r2SCAN predicts that C replacing O in a-Si₀.₄N₀.₄O₀.₂ (mean over sites) (remark: the same calculation in HSE06 failed its lab check in oxides; a learned potential made the glass) has a transition level ε(+1/+2) measured from the VBM of -0.26 eV, a transition level ε(0/+1) measured from the VBM of 0.58 eV, a transition level ε(−1/0) measured from the VBM of 1.48 eV, a transition level ε(−2/−1) measured from the VBM of 2.48 eV, a transition level ε(0/+2) measured from the VBM of 0.16 eV and a transition level ε(−1/+1) measured from the VBM of 1.03 eV.
r2SCAN gives amorphous Co62Zr17Fe14Ni7 (remark: a learned potential made the glass; this method failed its lab check) a κ_L(300 K) of 0.85 W/m·K.